* (100)-oriented AgCuAl<sub>2</sub>Te<sub>4</sub> surface [I-42m], d<sub>slab</sub> = 12.1 Å: HSEsol CBM depth below vacuum 4.33 eV
* (001)-oriented Zr<sub>2</sub>N surface [I4<sub>1</sub>/amd], d<sub>slab</sub> = 11.9 Å: vdW-DF DOS within ~0.2 eV of E<sub>F</sub> 0.536 states/eV per atom
* Pd<sub>3</sub>Te<sub>4</sub> [C2/m]: r2SCAN+SOC (remark: doubtful: it includes the strain energy of another functional's geometry) E<sub>form</sub> -0.34 eV/atom
* D019 Fe<sub>3</sub>Ga, Co at the Fe position, 1-in-18 replacement: DFT-HSE06 DOS within ~0.4 eV of E<sub>F</sub> 0.373 states/eV per atom, spin polarisation of the electronic states near the Fermi level -37.87 %, total spin moment m<sub>s</sub> of the cell 49.24 μ_B, largest on-site spin moment 3.015 μ_B
* (001)-oriented YPt<sub>4</sub>Ge surface [Pmma], d<sub>slab</sub> = 20.5 Å: DFT-PBEsol calculated energy gap 0.00 eV
* (010)-oriented ordered Mg<sub>0.5</sub>Cd<sub>0.25</sub>Zn<sub>0.25</sub>O surface [Cm], d<sub>slab</sub> = 8.3 Å: DFT-PBEsol CBM depth below vacuum 4.06 eV
* Mg<sub>4</sub>PtSi<sub>2</sub> [R-3m]: DFT-r2SCAN V/N 20.1 A^3/atom
* W2MoAl [Ama2], Nb substituting for Mo, 1 in 8: r2SCAN+rVV10 substitutional energy -0.11 eV
* Na<sub>3</sub>InP<sub>2</sub>O<sub>8</sub> [C2/m], Si at the P position, 1-in-8 replacement: evGW0@r2SCAN calculated gap between the highest occupied and lowest unoccupied levels 3.317 eV
* (100)-oriented LaRuFeP<sub>2</sub> surface [I-4m2], d<sub>slab</sub> = 7.8 Å: mTASK work function φ 3.65 eV
* SrMg<sub>2</sub>H<sub>6</sub> [P-31m]: DFT-HSE06 calculated widest gap in the density of states around E<sub>F</sub> 3.987 eV, calculated gap between the highest occupied and lowest unoccupied levels 3.987 eV
* InNH<sub>5</sub>OF<sub>4</sub> [P-1], neutral F vacancy (site 1 of 4), 24-atom supercell: DFT (LDA) (remark: doubtful: the moment doesn't fit the electron count, so bands are partly filled on this k-mesh) calculated widest gap in the density of states around E<sub>F</sub> 2.858 eV, calculated gap between the highest occupied and lowest unoccupied levels 0.000 eV
* Cd<sub>4</sub>OF<sub>6</sub> [P4<sub>2</sub>/nmc], neutral interstitial Cd, relative to the pure elements, supercell of 44 atoms: DFT-r2SCAN E<sub>f</sub> 2.16 eV
* ordered Ta<sub>0.875</sub>Nb<sub>0.125</sub>N [C2]: DFT-HSE06 calculated gap between the highest occupied and lowest unoccupied levels 0.000 eV
* ZrTaCSn [P-3m1]: vdW-DF-C09 (remark: doubtful: it includes the strain energy of another functional's geometry) E<sub>form</sub> -0.68 eV/atom
* Pd<sub>7</sub>BiAs<sub>2</sub> [Fmmm], neutral Pd vacancy (10-fold site), 30-atom supercell: DFT-r2SCAN average outward movement of the atoms coordinating the defect site -0.021 angstrom, maximum host-atom displacement 0.070 angstrom
* FeCo<sub>2</sub>Al<sub>8</sub> [Immm]: DFT-PBEsol (remark: not the ground state) DOS within ~0.4 eV of E<sub>F</sub> 0.327 states/eV per atom, spin polarisation of the electronic states near the Fermi level -0.86 %, largest on-site spin moment 0.836 μ_B
* TlCr<sub>3</sub>Se<sub>5</sub> [P-1], Ni at the Cr position (site 3 of 4), 1-in-12 replacement: DFT-PBEsol (remark: doubtful) substitutional energy 0.66 eV
* InSbGeTe4 [R3m]: r2SCAN+rVV10 V/N 30.4 A^3/atom
* Ti<sub>5</sub>Cu<sub>3</sub> [P4/mmm], Mg at the Ti position (site 2 of 3), 1-in-20 replacement: DFT-PBEsol substitutional energy 0.93 eV
* (11-20)-oriented Sc<sub>3</sub>Zn<sub>2</sub>Ga surface [P-3m1], d<sub>slab</sub> = 9.3 Å: HSE12s work function φ 3.96 eV
* NaFeO6I [P312], (11-20) surface, 10.0 Å film: DFT-r2SCAN surface energy σ 1.14 J m-2
* (001)-oriented Mg<sub>2</sub>Si surface [Pnma], d<sub>slab</sub> = 8.0 Å: PET-OMAD-S (machine-learned potential) surface energy σ 0.84 J m-2
* ordered Mg<sub>1.5</sub>Cd<sub>0.5</sub>SnO<sub>4</sub> [C2/m], Nb at the Sn position, 1-in-4 replacement: vdW-DF-cx total spin moment m<sub>s</sub> of the cell 0.906 μ_B